Computed values

Compound; Space group; System; Method; Remark; Result
La6CoO12; R-3; -; DFT (PBEsol); -; net moment 0.16 μB per atom
cubic Ni2AuSn; No. 225; -; GAM; -; volume 15.0 Å³ per atom
tetragonal Na2AuPO4; No. 121; lattice fixed to that of Na2AgPO4; DFT (PBEsol); without LO-TO splitting; top optical phonon 965 cm⁻¹
trigonal Zr2Sn2PtS10; No. 164; under 1 GPa; rSCAN; -; calculated smallest direct gap 1.402 eV
Ga2AlPAs2; Cm; -; DFT (PBEsol); -; mean electron mass 0.09 electron masses
hexagonal Zr3Pt2PdZn3; No. 189; -; PET-OMAD-S (machine-learned potential); -; lowest optical phonon at the zone centre (negative if imaginary) 97.30 cm⁻¹
CaZnCl4; I41/a; -; SOGGA; -; energy of formation -1.75 eV per atom
cubic ordered In0.75Ga0.25; No. 221; -; DFT (PBEsol); -; lowest optical phonon at the zone centre (negative if imaginary) 55.50 cm⁻¹